First-principles data

Crystal	Case	Functional	Remark	Mean energy of the lowest Ti d level in the conduction band (above the valence band edge) [eV]	Bottom of the lowest Ti d level in the conduction band (above the valence band edge) [eV]	Top of the lowest Ti d level in the conduction band (above the valence band edge) [eV]	Filling of the lowest Ti d level in the conduction band [%]	Share on Ti of the lowest Ti d level in the conduction band [%]
Ti-substituted rutile GeO2 (P42/mnm) ([Ti] = 7.5×10²⁰ cm⁻³, 2.08% of Ge sites)	regularly spaced neutral dopants, constrained to the pristine r2SCAN cell, no SO coupling	LAK on r2SCAN geometries	not checked against measurements	3.54	3.45	3.62	0.0	81